DFT results

Q: What does DFT (r2SCAN) give for orthorhombic Th-Ru-Al compound Th2Ru2Al (Immm)?
A: The crystallographic density Dx is 10.79 g/cm3, the cohesive energy of the solid is 6.17 eV per atom and the DOS at EF is 0.774 per eV per atom.